Calculated properties

Crystal & Symmetry & System & experiment & Method & Lattice thermal conductivity along c at 300 K by the Boltzmann equation in PBEsol [W/(m K)] \\
\hline
Mg$_2$PN$_3$ & #36 & temperature: 300, grain: 20 & - & PBEsol & 29.59 \\
GaAs & - & temperature: 300 & thermal conductivity = 46 W/(m K) (typical value) & PBEsol & 38.03 \\
ordered Mg$_{0.5}$Cd$_{0.5}$SnP$_2$ & #82 & temperature: 300 & - & PBEsol & 12.71 \\
YPtSb & F-43m & temperature: 300 & - & PBEsol & 5.38 \\
β-Ga$_2$O$_3$ & #12 & temperature: 300 & thermal conductivity = 21 W/(m K) (β) & PBEsol & 15.15 \\
chalcopyrite CuAlS$_2$ & - & temperature: 300, grain: 20 & - & PBEsol & 8.35 \\
chalcopyrite AgGaTe$_2$ & - & temperature: 300 & thermal conductivity = 1 W/(m K) (chalcopyrite, 300 K) & PBEsol & 2.48 \\
ZrOSe & P213 & temperature: 300 & - & PBEsol & 7.59 \\
AgGaTeS & #9 & temperature: 300 & - & PBEsol & 1.56 \\
ordered Mg$_{0.25}$Hg$_{0.75}$S & #121 & temperature: 300 & - & PBEsol & 0.91 \\
CuAlTeSe & #9 & temperature: 300 & - & PBEsol & 7.45 \\
stannite-type Cu$_2$CdSiTe$_4$ & - & temperature: 300 & - & PBEsol & 4.53 \\